Computed values

r2SCAN run on monoclinic Li6PS5I finished: lithium phonon band centre = 299 cm-1, phosphorus phonon band centre = 412 cm-1, sulfur phonon band centre = 233 cm-1, iodine phonon band centre = 62 cm-1
r2SCAN run on Cr2VSe4 (C2/m, monoclinic) finished: chromium phonon band centre = 216 cm-1, vanadium phonon band centre = 191 cm-1, selenium phonon band centre = 161 cm-1
r²SCAN+U run on NiCoRhO4 (P4_122, tetragonal) finished: nickel phonon band centre = 239 cm-1, cobalt phonon band centre = 212 cm-1, rhodium phonon band centre = 257 cm-1, oxygen phonon band centre = 441 cm-1
r2SCAN run on orthorhombic BaCu2S2 finished: barium phonon band centre = 97 cm-1, copper phonon band centre = 103 cm-1, sulfur phonon band centre = 228 cm-1
r2SCAN run on Sr2SnN2 (Cmce) finished: strontium phonon band centre = 131 cm-1, tin phonon band centre = 141 cm-1, nitrogen phonon band centre = 370 cm-1
r²SCAN+rVV10 run on ZrW2O8 (C2/m, monoclinic) finished: zirconium phonon band centre = 216 cm-1, tungsten phonon band centre = 202 cm-1, oxygen phonon band centre = 456 cm-1
r2SCAN run on δ-ZnAu2(CN)4 (C2/c) finished: zinc phonon band centre = 182 cm-1, gold phonon band centre = 79 cm-1, carbon phonon band centre = 703 cm-1, nitrogen phonon band centre = 575 cm-1
r²SCAN+rVV10 run on C8H18ClLiN2O4 (Fdd2, orthorhombic) finished: lithium phonon band centre = 444 cm-1, carbon phonon band centre = 826 cm-1, oxygen phonon band centre = 478 cm-1, nitrogen phonon band centre = 841 cm-1, hydrogen phonon band centre = 1692 cm-1, chlorine phonon band centre = 95 cm-1